DFT results

1. gaseous Rh(acac)(cod), acac: acetylacetonate, cod: 1,5-cyclooctadiene: ωB97X-D3(BJ) μ 0.47 D
2. gaseous Ti(SiF2I)I3: ωB97X-D3(BJ) μ 1.06 D
3. an isolated pair of neutral P and Y atoms, lowest electronic state found, positive if the Y end is positive: scalar-relativistic r2SCAN dipole at 1.1 Å internuclear separation 1.42 D, dipole at 1.2 Å internuclear separation 1.93 D, dipole at 1.3 Å internuclear separation 2.21 D, dipole at 1.4 Å internuclear separation 2.42 D, dipole at 1.5 Å internuclear separation 0.15 D, dipole at 1.6 Å internuclear separation 1.29 D
4. two-atom system of uncharged Ti and Os in free space, lowest-energy state found, μ > 0 for Os(δ+) polarity: scalar-relativistic r2SCAN dipole at 1.3 Å internuclear separation -3.97 D, dipole at 1.4 Å internuclear separation -3.82 D, dipole at 1.5 Å internuclear separation -3.70 D, dipole at 1.6 Å internuclear separation -3.66 D, dipole at 1.8 Å internuclear separation -3.82 D
5. gaseous NbF5(AsH3): PBE0-D3(BJ) μ 3.40 D, ε$_{HOMO}$ -9.21 eV, theoretical H-L gap 6.54 eV, ZPE 93.1 kJ mol⁻¹, S⦵(298 K) 423 J/(mol K), strongest IR band position (harmonic) 685 cm⁻¹
6. gaseous TiCpH3: PBE0-D3(BJ) μ 1.97 D, ε$_{HOMO}$ -7.79 eV, theoretical H-L gap 5.79 eV, ZPE 269.8 kJ mol⁻¹, S⦵(298 K) 318 J/(mol K), strongest IR band position (harmonic) 1691 cm⁻¹
7. gaseous AsEt, name: ethylarsenic: ωB97M-V without VV10//ωB97X-D3(BJ) dipole moment μ 1.15 D
8. gaseous GeMe3(iPr-amd), iPr-amd: N,N'-diisopropylacetamidinato: PBE0-D3(BJ) μ 1.89 D, ε$_{HOMO}$ -5.85 eV, theoretical H-L gap 5.56 eV, ZPE 933.1 kJ mol⁻¹, S⦵(298 K) 609 J/(mol K), strongest IR band position (harmonic) 1696 cm⁻¹
9. an isolated pair of neutral Al and Y atoms, lowest electronic state found, positive if the Y end is positive: scalar-relativistic r2SCAN dipole at 1.1 Å internuclear separation 3.69 D, dipole at 1.2 Å internuclear separation 4.09 D, dipole at 1.3 Å internuclear separation 4.46 D, dipole at 1.4 Å internuclear separation 4.87 D, dipole at 1.5 Å internuclear separation 5.23 D, dipole at 1.6 Å internuclear separation 5.52 D
10. an isolated pair of neutral As and Os atoms, lowest electronic state found, positive if the Os end is positive: scalar-relativistic r2SCAN dipole at 0.8 Å internuclear separation -2.49 D, dipole at 0.9 Å internuclear separation -1.94 D, dipole at 1 Å internuclear separation -1.29 D, dipole at 1.1 Å internuclear separation -2.60 D, dipole at 1.2 Å internuclear separation -1.93 D, dipole at 1.3 Å internuclear separation -1.33 D
11. gaseous AgI, name: silver monoiodide: ωB97M-V without VV10//ωB97X-D3(BJ) dipole moment μ 5.55 D
12. gaseous TaF5(OH2), name: aquapentafluorotantalum: ωB97M-V without VV10//ωB97X-D3(BJ) dipole moment μ 4.37 D